Computed values

- AlB2-type yttrium diboride (10-11) (P6/mmm, No. 191), film thickness 15.9 Å: GGA-PBEsol WF 3.23 eV
- Mg4PdAu2 (0001) (R-3m, No. 166), film thickness 7.3 Å: HSEsol (remark: doubtful) WF 3.48 eV
- MgZnGa (C2/m), (010) surface, 8.5 Å film: GGA-PBEsol WF 4.35 eV
- Ir4CuGa3 (100) (I4/mmm, No. 139), film thickness 10.6 Å: GGA-PBEsol WF 5.17 eV